Within mBEEF, CsPbO6I (P312) is found to have an E_form of -1.01 eV per atom.

Within LDA, Hf2MoFe (Fm-3m) is found to have an average volume per atom of 15.8 Å3/atom.

MgIn2HfO6 (R3) was studied in MACE-MPA-0 (machine-learned potential), where its E_form equals -2.50 eV per atom.

Au2Hg2Sc2TeS5 (P1) was studied in WC, where its calculated electronic band gap equals 1.35 eV.

Within HSE, Ga2AlN3 (P63mc) is found to have an average volume per atom of 11.0 Å3/atom.

Within GGA-PBEsol, Sr2SnTe3 (Immm) is found to have a CBM effective mass of 0.14 m₀.

Within HSE, LuZn3InO6 (R3m) is found to have a calculated minimum vertical band gap of 2.732 eV.

Rb4HIBr2 (P2/m) was studied in PBEsol+D3(BJ), where its average high-frequency dielectric constant equals 2.685 and its mean long-wavelength refractive index equals 1.639.